Calculations on CrMnP2 (Pmn2_1) with r²SCAN yield a heat of formation of -0.55 eV/atom.